Nb$_{2}$CN in Imm2 by DFT-PBEsol → D(E) averaged from about 0.2 eV below to about 0.2 eV above E$_{F}$ 0.428 states/eV per atom
(11$\bar{2}$0) Ga$_{3}$PAsSb surface in P3m1, 6.2 Å film by DFT (LDA) → computed smallest valence-to-conduction band gap at the same k-point 0.441 eV
K2Se3 in Cc, Sb substituting for Se (5-fold site), 1 in 18 by DFT (LDA) (remark: doubtful: the moment doesn't fit the electron count, so bands are partly filled on this k-mesh) → computed largest gap near E$_{F}$ 0.210 eV, computed energy gap between occupied and unoccupied states 0.000 eV
Ni$_{2}$Co$_{2}$WSi$_{7}$ in R3m by DFT (LDA) → D(E) averaged from about 0.4 eV below to about 0.4 eV above E$_{F}$ 0.336 states/eV per atom
NiCoSi$_{4}$ in I4$_{1}$/amd by SevenNet-l3i5 (machine-learned potential) → average volume per atom 13.0 Å3/atom
(100) HfSnO$_{4}$ surface in Cmmm, 6.8 Å film by DFT (LDA) → electron affinity χ 6.25 eV
Ni$_{5}$CoPt$_{2}$ in Immm by MACE-MPA-0 (machine-learned potential) → average volume per atom 12.4 Å3/atom
Nb$_{2}$ZrCaO$_{8}$ in C2, point defect V$_\text{Nb}^{0}$ (site 1 of 2), 24-atom cell by DFT-PBE → mean radial shift ⟨Δr⟩ of the defect's first neighbours (negative if inward) 0.223 Å, maximum host-atom displacement 0.428 Å
(11$\bar{2}$0) NiCo$_{2}$Si$_{6}$ surface in P$\bar{3}$m1, 7.5 Å film by PET-OMat-S (machine-learned potential) → γ$_{surf}$ 1.53 J/m^2
ordered Sn$_{0.25}$Ge$_{0.75}$ in P6$_{3}$mc, point defect V$_\text{Sn}^{0}$, 32-atom cell by TPSS → D(E) averaged from about 0.4 eV below to about 0.4 eV above E$_{F}$ 0.227 states/eV per atom
BiSb$_{3}$SeTe$_{5}$ in Cm, point defect Se$_\text{Te}^{0}$ (site 2 of 5), 30-atom cell, from the pure elements by PET-MAD-S 1.6+D3(BJ) (machine-learned potential) → formation enthalpy -0.11 eV
ordered Hf$_{0.25}$Ti$_{0.75}$N in Pm$\bar{3}$m by DFT (LDA) → D(E) averaged from about 0.4 eV below to about 0.4 eV above E$_{F}$ 0.405 states/eV per atom, VRH shear modulus G 200.7 GPa, polycrystalline Young's modulus (Hill) 494.9 GPa, ΔE$_{mix}$ vs. Fm$\bar{3}$m TiN and Fm$\bar{3}$m HfN 39.94 meV per atom, Poisson's ratio (Hill) 0.233, speed of sound (longitudinal, polycrystalline) 8.441 km/s
Au, (110) film, about 13 Å thick, with Ag for the outermost Au by DFT-PBE → D(E) averaged from about 0.2 eV below to about 0.2 eV above E$_{F}$ 0.273 states/eV per atom
ordered GaTe$_{0.5}$Se$_{0.5}$ in R3m by vdW-DF2 (remark: doubtful: it includes the strain energy of another functional's geometry) → ΔE$_{f}$ -0.39 eV atom⁻¹
Sn$_{2}$Ta$_{2}$Se$_{3}$S$_{5}$, 2D slab by DFT-PBE (remark: doubtful: it includes the strain energy of another functional's geometry) → ΔE$_{f}$ -0.63 eV atom⁻¹
TiMoS2Te2 in P3m1, Sn substituting for Ti, 1 in 4 by PBE+D3(BJ) → cell length a 3.403 Å, unit-cell parameter c 13.03 Å, mean dopant–neighbour distance over the 3 closest atoms 2.533 Å, relative change in mean atomic volume 2.654 %
ordered Ge$_{0.75}$Si$_{0.25}$ in P$\bar{4}$m2, point defect In$_\text{Si}$, 1 in 8 by optB88-vdW (remark: doubtful: it includes the strain energy of another functional's geometry) → ΔE$_{sub}$ 0.53 eV
ordered HfTe$_{0.5}$Se$_{1.5}$ in P$\bar{3}$m1 by rev-vdW-DF2 → D(E) averaged from about 0.4 eV below to about 0.4 eV above E$_{F}$ 0.123 states/eV per atom
(11$\bar{2}$0) RuZrN$_{2}$ surface in R$\bar{3}$m, 6.6 Å film by DFT-PBEsol → computed E$_{g}$ 0.00 eV
half-Heusler BiPtGd, point defect Ag$_\text{Bi}$, 1 in 8 by DFT-PBE → net magnetic moment of the simulation cell (spin only) 56 μB, highest spin magnetic moment among all atomic sites 6.804 μB
Mg4SiGe in P4/mmm by WC → average volume per atom 21.6 Å3/atom
dibarium nitride in R$\bar{3}$m, point defect V$_\text{N}^{0}$, 36-atom cell by DFT-PBE → D(E) averaged from about 0.4 eV below to about 0.4 eV above E$_{F}$ 0.642 states/eV per atom
(10$\bar{1}$0) hcp ruthenium surface in P6$_{3}$/mmc, 9.4 Å film by DFT-PBEsol → workfunction 4.62 eV; vs experimental value: work function 4.6 eV (single crystal, (10-10) face, recommended from several methods)
antifluorite lithium selenide by DFT-r2SCAN → cell length a 5.970 Å; vs experimental value: a = 6.01 Å (cF12)